Computed values

We ran transition-state theory on optB88-vdW//r²SCAN+rVV10 on the reaction [C4H9S]* + HfCl4 → Cl* + [C4H9S]HfCl3* at a full inhibitor layer of butanethiol (bound by BuSH + OH* → C4H9S* + H2O; 3.8 per nm²) on hydroxyl-covered (-111) face of monoclinic-phase HfO2 with 2.3 singly coordinated and 2.3 bridging OH species per nm² (1.31 nm² cell, gas at 10 Pa) (remark: not checked against measurements; from a constrained structure, not a true saddle; in the adsorbed product the ligand only bridges to the surface; the product can fall back, so it assumes a further step that takes 1 s; the top may be a constrained point on the way into the layer; the top of the way in, as none of the reaction's own was located; with estimated vibrations) and found that its log10(net TOF / s⁻¹) at 150 °C, without competing reactions is 2.9, its log10(net TOF / s⁻¹) at 250 °C, without competing reactions is 0.0 and its log10(net TOF / s⁻¹) at 350 °C, without competing reactions is -2.3.